Calculated properties

Within PBEsol+D3(BJ), MgCdGe4 [P2/m] (remark: doubtful: it includes the strain energy of another functional's geometry) is found to have a mixing energy relative to MgGe2 and CdGe2 in the R-3m structure of 9.354 meV/atom.